CdZnO2 (R3m), N substituting for O (next to 3 Cd and 1 Zn), 1 in 16 | DFT-PBEsol | total spin magnetic moment of the cell: 1.031 μ_B | highest spin moment of any atom: 0.489 μ_B